{"compound": "CaRhSi", "space_group": "P4/nmm", "method": "LAK", "density of states within about 0.4 eV of the Fermi level [states/eV per atom]": 0.483}
{"compound": "Au2 Cd2 Cu2 Pd1", "space_group": "#25", "system": "SL with (m, n) = (1, 1)", "method": "DFT (r2SCAN)", "formation energy [eV/atom]": -0.09}
{"compound": "Co3 Ge2 Ru1 Si2 Y2", "space_group": "#25", "system": "SL with (m, n) = (1, 1)", "method": "DFT (PBEsol)", "remark": "doubtful", "net magnetic moment [μB/atom]": 0.03}
{"compound": "copper(II) fluoride", "space_group": "#136", "method": "DFT (r2SCAN)", "lattice constant a [Å]": 4.520, "lattice constant c [Å]": 3.276, "density [g/cm³]": 5.038, "mean distance to the nearest neighbour [Å]": 1.882, "mean distance from Cu to its 6 nearest neighbours [Å]": 2.027, "lab value": "CuF2 (P21/c): density 4.85 g/cm³"}
{"compound": "MgZnC", "space_group": "P4/mmm", "system": "4 + 4 superlattice", "method": "DFT (PBEsol)", "volume [Å³/atom]": 12.2}
{"compound": "HgAsP", "space_group": "R3m", "method": "MACE-MPA-0 (machine-learned potential)", "formation energy [eV/atom]": 0.04}
{"compound": "Ag1 Bi1 Se3 Sr1", "space_group": "#11", "method": "DFT (PBEsol)", "formation energy [eV/atom]": -0.85}
{"compound": "Cu3 Ni3 Sn2", "space_group": "#187", "system": "SL with (m, n) = (1, 1)", "method": "DFT (PBEsol)", "remark": "doubtful: two programs disagree under PBEsol", "extinction coefficient at 589 nm": 3.058}